{"formula": "AlTaO₄ (aluminum tantalate)", "sg": "I4₁md, #109", "case": "(110) facet, thickness t = 6.9 Å", "xc": "PET-OMAD-S (machine-learned potential)", "γ_surf [J m⁻²]": 1.30}
{"formula": "(11-20) HfLiGa surface", "sg": "P-6m2, #187", "case": "thickness t = 8.8 Å", "xc": "DFT (PBEsol)", "remark": "doubtful: it includes the strain energy of another functional's geometry", "γ_surf [J m⁻²]": 1.62}
{"formula": "Cs2S3", "sg": "Cmc21", "case": "(100) surface, 15.7 Å film", "xc": "PET-MAD-S 1.6 (machine-learned potential)", "γ_surf [J m⁻²]": 0.20}
{"formula": "(100) B11 TiAg surface", "sg": "P4/nmm, #129", "case": "thickness t = 8.6 Å", "xc": "PET-OMat-S (machine-learned potential)", "γ_surf [J m⁻²]": 1.53}
{"formula": "(101) C16 Zr₂Fe surface", "case": "thickness t = 4.2 Å", "xc": "PET-OMat-S (machine-learned potential)", "γ_surf [J m⁻²]": 1.51}
{"formula": "(11-20) ordered MgS₀.₆Se₀.₄ surface", "sg": "R3m, #160", "case": "thickness t = 6.2 Å", "xc": "PET-OMat-S (machine-learned potential)", "γ_surf [J m⁻²]": 0.51}
{"formula": "(010) CoNiSi surface", "sg": "Pnma, #62", "case": "thickness t = 5.5 Å", "xc": "DFT (PBE)", "remark": "doubtful: it includes the strain energy of another functional's geometry", "γ_surf [J m⁻²]": 2.28}
{"formula": "(111) NaTl-type LiZn surface", "case": "thickness t = 10.5 Å", "xc": "DFT (LDA)", "remark": "doubtful: it includes the strain energy of another functional's geometry", "γ_surf [J m⁻²]": 1.64}
{"formula": "reidite (zirconium silicate)", "case": "(001) facet, thickness t = 7.8 Å", "xc": "DFT (PBE)", "remark": "doubtful: it includes the strain energy of another functional's geometry", "γ_surf [J m⁻²]": 0.85}
{"formula": "(001) ordered Hf₀.₅Ti₀.₅Si₂ surface", "sg": "C2/m, #12", "case": "thickness t = 19.2 Å", "xc": "DFT (LDA)", "remark": "doubtful: it includes the strain energy of another functional's geometry", "γ_surf [J m⁻²]": 1.85}
{"formula": "BiS2", "sg": "C2/m", "case": "(001) surface, 4.4 Å film", "xc": "DFT (PBEsol)", "γ_surf [J m⁻²]": 0.17}
{"formula": "Sr₂NI (strontium nitride iodide)", "sg": "R-3m, #166", "case": "(11-20) facet, thickness t = 5.9 Å", "xc": "CHGNet 0.3.0 (machine-learned potential)", "γ_surf [J m⁻²]": 0.38}
{"formula": "stishovite (SiO2)", "sg": "P42/mnm", "case": "(001) surface, 8.1 Å film", "experiment": "SiO2 (phase not stated): mean surface energy 0.287 J/m² (surface free energy in vacuo)", "xc": "PET-OMat-S (machine-learned potential)", "γ_surf [J m⁻²]": 2.44}
{"formula": "(100) GeSc₂Te₄ surface", "sg": "I-4m2, #119", "case": "thickness t = 8.9 Å", "xc": "SCAN", "remark": "doubtful: it includes the strain energy of another functional's geometry", "γ_surf [J m⁻²]": 0.31}
{"formula": "MnP-type NiSi", "sg": "Pnma", "case": "(110) surface, 7.0 Å film", "xc": "DFT (PBEsol)", "γ_surf [J m⁻²]": 2.26}
{"formula": "(10-10) MoNbAs₂ surface", "sg": "P-3m1, #164", "case": "thickness t = 11.5 Å", "xc": "DFT (PBE)", "γ_surf [J m⁻²]": 1.29}
{"formula": "MoFe2B4", "sg": "Immm", "case": "(001) surface, 18.8 Å film", "xc": "DFT (r2SCAN)", "remark": "doubtful: it includes the strain energy of another functional's geometry", "γ_surf [J m⁻²]": 2.05}
{"formula": "(11-20) CoNi surface", "sg": "R-3m, #166", "case": "thickness t = 3.7 Å", "xc": "MEAM (force field)", "γ_surf [J m⁻²]": 2.00}
{"formula": "NbAs (niobium arsenide)", "sg": "I4₁md, #109", "case": "(110) facet, thickness t = 7.3 Å", "xc": "optB88-vdW", "remark": "doubtful: it includes the strain energy of another functional's geometry", "γ_surf [J m⁻²]": 1.94}
{"formula": "MoPt2", "sg": "Immm", "case": "(010) surface, 5.9 Å film", "xc": "EAM (force field)", "γ_surf [J m⁻²]": 2.16}
{"formula": "(0001) beta-germanium nitride surface", "sg": "P6₃/m, #176", "case": "thickness t = 4.6 Å", "xc": "PET-OMAD-S (machine-learned potential)", "γ_surf [J m⁻²]": 2.17}
{"formula": "(11-20) ordered Ga₀.₅Al₀.₅P₀.₅Sb₀.₅ surface", "sg": "P3m1, #156", "case": "thickness t = 8.2 Å", "xc": "PBE+D3(BJ)", "remark": "doubtful: it includes the strain energy of another functional's geometry", "γ_surf [J m⁻²]": 0.62}
{"formula": "(100) TiPd₂Ag surface", "sg": "Pmmn, #59", "case": "thickness t = 6.9 Å", "xc": "DFT (PBE)", "γ_surf [J m⁻²]": 1.29}
{"formula": "(110) Heusler NbRu₂Al surface", "case": "thickness t = 4.4 Å", "xc": "DFT (PBEsol)", "remark": "doubtful: it includes the strain energy of another functional's geometry", "γ_surf [J m⁻²]": 2.67}